{"compound": "PtLiAgH2", "space_group": "C2/c", "method": "GGA-PBEsol", "remark": "doubtful", "average Li nearest-neighbor distance [Å]": 2.105}